Computed values

Task: estimate the DFT-PBE result for ordered TiSe0.5S0.5 in Pmm2 (+1.2% (010) biaxial strain).
Answer: total energy per atom referenced to zero strain 3.828 meV/atom and average in-plane stress (tensile positive) 3.132 GPa

Q: What does DFT-PBE give for LaAgTa2O7 in I-4m2 (uniaxial [110] strain of -2%)?
A: The total energy per atom referenced to zero strain is 3.069 meV/atom and the σ (uniaxial, tension positive) is -3.092 GPa.

Q: What does MEAM (force field) give for Co7Cu in C2/m (uniaxial [001] strain of -1%)?
A: The total energy per atom referenced to zero strain is 0.645 meV/atom and the σ (uniaxial, tension positive) is -1.854 GPa.

Q: What does DFT-PBEsol give for ordered GaAs0.2Sb0.8 in I-4m2 (+2% (110) biaxial strain)?
A: The total energy per atom referenced to zero strain is 5.780 meV/atom and the average in-plane stress (tensile positive) is 1.624 GPa.

Q: What does PET-OMat-S (machine-learned potential) give for wurtzite BeO in P63mc (+2.25% shear strain between [0001] and [11-20])?
A: The total energy per atom referenced to zero strain is 1.400 meV/atom and the shear stress τ is 2.841 GPa.

Q: What does DFT-PBEsol give for Ge2BiSb3Te8 in Cm (uniaxial [010] strain of +1.5%)?
A: The total energy per atom referenced to zero strain is 1.050 meV/atom and the σ (uniaxial, tension positive) is 0.764 GPa.

Q: What does DFT-PBE give for InGa2AlO6 in R3 (-3% uniaxial strain along [1-100])?
A: The total energy per atom referenced to zero strain is 7.759 meV/atom and the σ (uniaxial, tension positive) is -7.784 GPa.

Q: What does MACE-MPA-0 (machine-learned potential) give for Ga2PAs in P-4m2 (+0.75% shear strain between [110] and [001])?
A: The total energy per atom referenced to zero strain is 0.197 meV/atom and the shear stress τ is 0.379 GPa.

Q: What does PET-OMat-S (machine-learned potential) give for Zr6GaSn in P-6m2 (-1% (0001) biaxial strain)?
A: The total energy per atom referenced to zero strain is 2.477 meV/atom and the average in-plane stress (tensile positive) is -1.957 GPa.

Q: What does PET-OMAD-S (machine-learned potential) give for a sheet of PdTa2S5Se (ε = +3% along the shortest lattice translation, zero transverse strain)?
A: The total energy per atom referenced to zero strain is 8.740 meV/atom and the 2D uniaxial stress σ (positive in tension) is 2.771 N/m.

Task: estimate the PBEsol+U result for ordered ZnSe0.5Te0.5 in P3m1 (-1.5% (11-20) biaxial strain).
Answer: total energy per atom referenced to zero strain 3.826 meV/atom and average in-plane stress (tensile positive) -1.553 GPa

Q: What does rigid-ion Morse (force field) give for MgCaO2 in R-3m (+1% (11-20) biaxial strain)?
A: The total energy per atom referenced to zero strain is 1.635 meV/atom and the average in-plane stress (tensile positive) is 2.247 GPa.